- beta-N4Si3 in P63/m, Si(i) center, charge +3, Cs symmetry, local vibrational mode: the 2nd highest of 2 found about its light atoms, mostly of atoms other than the defect's Si, in a phonon gap: DFT-r2SCAN (remark: further local modes may be missing; may lie within the host's longitudinal optical band) kinetic energy distribution (KED) fraction for one nitrogen atom in the vicinity of the defect 0.28, kinetic energy distribution (KED) fraction for the more strongly contributing of 2 N atoms located 1.94 Å from the defect Si 0.18, fractional contribution to the mode's kinetic energy from the smaller contributor of 2 nitrogen atoms 1.94 Å from the defect's silicon 0.17, fractional contribution to the mode kinetic energy from one Si neighbor 2.46 Å from the defect's Si 0.04
- otherwise clean Si(001)-2×1, strained by −3.0% in its plane, reaction H* + H* → H2(g) (recombinative desorption) at the two atoms of one dimer (Si-H and Si-H), 2.22 nm² cell: rev-vdW-DF2//r²SCAN+rVV10 (remark: r2SCAN+rVV10 missed its lab check on barriers) activation barrier 2.29 eV, Eb,rev referenced to the adsorbed products 0.62 eV
- Σ9 (221)[1-10] symmetric tilt grain boundary in rock-salt MgO: DFT-r2SCAN (remark: not checked against measurements) W_sep referenced to bulk-cut surfaces after relaxation 4.37 J/m2, bulk W_sep on the GB planes 6.68 J/m2
- aqueous [MoOCl(OH)2(H2O)2], distorted octahedral, doublet: ωB97M-V/SMD//B3LYP-D4 with no outer waters partial charge on Mo from IAO population analysis 1.71 e, IAO charge q(Cl) of the ligand atom -0.57 e, IAO charge per coordinated H2O (avg.) 0.15 e, IAO charge per coordinated OH group (avg.) -0.44 e, IAO partial charge on the oxo oxygen -0.55 e, q_IAO(most positive H) 0.445 e